Computed values

gas-phase ligand-exchange TS for B(CH₂CH₃)(CH₃)₂ + Zn(C₂H₅)₂ → B(CH₂CH₃)₂(CH₃) + Zn(C₂H₅)(CH₃), singlet path, step 1 of 2; ωB97X-D3(BJ); length of the B–C bond that is cleaved in the reaction: 1.63 Å; B–C Mayer BO (bond cleaved in the reaction): 1.16; length of the Zn–C bond that is cleaved in the reaction: 2.03 Å; Zn–C Mayer BO (bond cleaved in the reaction): 0.76; B–C distance (bond formed in the reaction): 2.23 Å; bond order (Mayer) of the B–C bond formed on going from reactants to products: 0.31